Simulation summary

Compound, Symmetry, System, Theory, Remark, Formation energy from the elements [eV per atom], experiment
SrMgBiI, R-3m, -, DFT (LDA), doubtful: it includes the strain energy of another functional's geometry, -1.15, -
Sc2SnN, P6_3/mmc, -, optB88-vdW, doubtful: it includes the strain energy of another functional's geometry, -1.40, -
D019 MoRh3, -, -, MACE-MPA-0 (machine-learned potential), -, -0.24, -
chalcopyrite CuInTe2, -, -, hybrid DFT (HSE06), -, -0.43, formation enthalpy -107.1 kJ/mol
Ti6AlInO2, Amm2, -, SCAN+rVV10, doubtful: it includes the strain energy of another functional's geometry, -1.39, -
ordered TiIn0.8Al0.2, P4/mmm, -, DFT (LDA), doubtful: it includes the strain energy of another functional's geometry, -0.28, -
WMo4S4Se6, Cm, "sheet, 1 layer", N12, doubtful: it includes the strain energy of another functional's geometry, -0.79, -
HfZr5RuS, P1, -, hybrid DFT (HSE06), doubtful: it includes the strain energy of another functional's geometry, -0.55, -
Zr3VIn2C2, P3m1, -, DFT (LDA), doubtful: it includes the strain energy of another functional's geometry, -0.64, -
Ba2Ag6In, P-3m1, -, OFR2, -, -0.20, -
GeSbSe, C2/m, "sheet, 1 layer", r2SCAN+D3(BJ), -, 0.02, -
Ti2Mo2Rh, I4/mmm, -, DFT (PBEsol), -, -0.48, -